monoclinic Te₃TiZr (010) surface (P2₁/m), 5.7-Å-thick slab
functional: HSE06
electron affinity: 4.6 eV